Calculated properties

[HSE06] interstitial H near the interface of SiO2 on 4H-SiC(11-20), 0.1 Å into the amorphous SiO2 from interface 1, bonded to 1 C at charge +1, bonded to 2 Si at charge -1, Fermi level at the VBM of 4H-SiC, against H2 molecules (remark: one site in one model; not checked against measurements): defect formation energy in charge state +1 = -0.34 eV, defect formation energy in charge state 0 = 1.67 eV
[rev-vdW-DF2] Al(N(CH3)2)2Cp adsorbed on Al-terminated NiAl(100) (remark: this method missed its lab check; an adsorbate's ring lies on the surface, and has nearly left its metal): ΔE_f (reference: Al(N(CH3)2)2Cp gas) = -4.31 eV, formation energy ΔE_f with respect to solid aluminum and gaseous CH4, NH3 and H2 = 4.92 eV
[r²SCAN] a Si vacancy near the interface of SiO2 on Si0.5Ge0.5(001) strained to Si, 2.2 Å into the Si0.5Ge0.5 from interface 1, at a site bonded to 2 Ge + 2 Si, Fermi level at the VBM of Si0.5Ge0.5, against Si (remark: one site in one model; not checked against measurements): defect formation energy in charge state -1 = 1.94 eV, defect formation energy in charge state -2 = 2.43 eV
[optB88-vdW//rev-vdW-DF2] HCO adsorbed on a (211) iridium surface already carrying 1.6 ethylcyclopentadienyl ligands per square nanometer, 1.82 nm² surface supercell (remark: the same calculation in rev-vdW-DF2 missed its lab check on clean surfaces): E_form (ref. CH4(g), H2O(g), H2(g)) = 0.58 eV
[rev-vdW-DF2] atomic H adsorbed on Si-terminated CoSi2(111) precovered with 6.1 H per nm², 1.49 nm² cell (remark: this method missed its lab check on clean surfaces): formation energy with H2(g) as the reference state = -0.27 eV
[r²SCAN+rVV10//rev-vdW-DF2] cyclo[CCH(O)CH2CH2CHCHCH2CH2] adsorbed on Rh(100) (remark: the same calculation in rev-vdW-DF2 missed its lab check): E_form (ref. H2O(g), CH4(g), H2(g)) = 6.77 eV
[r²SCAN] single H2O inserted into amorphous In-Ga-Zn oxide (2:1:2 cation ratio) as an intact molecule or an OH pair, at a site beside a void where it rests at charge 0 as two hydroxyls, with O bonded to Ga at 1.85 Å, Zn at 1.97 Å, and O bonded to Zn at 2.01 Å, In at 2.13 Å, Fermi level at the conduction band minimum, against water vapour (remark: a learned potential made the glass; not checked against measurements, and a related check on crystals missed; without dispersion; one site in one model): formation energy in charge state 0 = -1.13 eV
[HISS] In on Si's site near the interface of pseudomorphic Si0.75Ge0.25 on Si(001), 2.0 Å into the Si from interface 1, at a site bonded to 4 Si, Fermi level at the VBM of Si0.75Ge0.25, against tetragonal In and Si (remark: one site in one model; a hybrid's energy for a metal is a doubtful reference; not checked against measurements): defect formation energy in charge state 0 = 1.83 eV, defect formation energy in charge state -1 = 1.79 eV
[r²SCAN] interstitial O in amorphous In-Zn oxide (In:Zn = 1:3), at a site where it rests at charge 0 as a peroxide ion, with O bonded to Zn at 1.94 Å, Zn at 2.08 Å, Zn at 2.15 Å, and O bonded to Zn at 1.99 Å, Zn at 2.14 Å, Zn at 2.29 Å, Fermi level at the conduction band minimum, against ½O2 (remark: a learned potential made the glass; not checked against measurements, and a related check on crystals missed; one site in one model; includes a lasting rearrangement of the glass): formation energy in charge state -2 = -0.15 eV
[RPBE//rev-vdW-DF2] SiCl3 adsorbed on Si-terminated NiSi2(111) precovered with 15.6 Ni per nm², 1.15 nm² cell (remark: the same calculation in rev-vdW-DF2 missed its lab check on clean surfaces): E_form (ref. HCl(g), SiH4(g), H2(g)) = -2.83 eV, ΔΔE_ads vs. clean surface (positive = weaker binding) = -0.52 eV
[RPBE//rev-vdW-DF2] Al(Me-amd)(C2H5) adsorbed on Al/Cu-terminated θ-CuAl2(101), Me-amd: N,N'-dimethylacetamidinate (remark: the same calculation in rev-vdW-DF2 missed its lab check): formation energy ΔE_f with respect to solid aluminum and gaseous CH4, NH3 and H2 = 5.90 eV
[rev-vdW-DF2] Al(dmap)I adsorbed on Al/Cu-terminated η2-CuAl(001) (axes b < c < a), dmap: 1-dimethylamino-2-propoxide (remark: this method missed its lab check): formation energy relative to Al(s), CH4(g), H2O(g), NH3(g), HI(g) and H2(g) = 0.07 eV
[r²SCAN] H interstitial near where Al2O3 meets the (110) face of In0.5Ga0.5As, 8.0 Å into the In0.5Ga0.5As from interface 2, the lower (110) face of In0.5Ga0.5As against Al2O3, bonded to 1 As at charge +1, bonded to 1 Ga at charge -1, Fermi level at the VBM of In0.5Ga0.5As, against H2 molecules (remark: one site in one model; not checked against measurements): defect formation energy in charge state 0 = 1.64 eV
[HISS] Ga at the Si site near the SiO2-on-GaN polar-face interfaces, 3.8 Å into the amorphous SiO2 from interface 2, the N face, (000-1), of GaN against SiO2, at a site bonded to 4 O, Fermi level at the VBM of GaN, against α-Ga and Si (remark: one site in one model; a hybrid's energy for a metal is a doubtful reference; not checked against measurements): defect formation energy in charge state -1 = 6.42 eV
[r²SCAN+rVV10//rev-vdW-DF2] SiH2I adsorbed on Ru/Si-terminated CsCl-type RuSi(110) precovered with 2.1 tmm per nm², 0.97 nm² cell, tmm: trimethylenemethane (remark: the same calculation in rev-vdW-DF2 missed its lab check on clean surfaces): E_form (ref. SiH4(g), HI(g), H2(g)) = -2.62 eV, ΔΔE_ads vs. clean surface (positive = weaker binding) = -0.20 eV
[HISS] O interstitial in amorphous In-Zn-O (In:Zn = 1:1), at a site where it rests at charge 0 as a peroxide ion, with O bonded to Zn at 1.99 Å, Zn at 2.16 Å, In at 2.21 Å, and O bonded to Zn at 2.12 Å, Zn at 2.19 Å, In at 2.30 Å, Fermi level at the conduction band minimum, against ½O2 (remark: a learned potential made the glass; not checked against measurements, and a related check on crystals missed; a single hole may be bound too weakly; one site in one model; includes a lasting rearrangement of the glass): formation energy in charge state -1 = 0.07 eV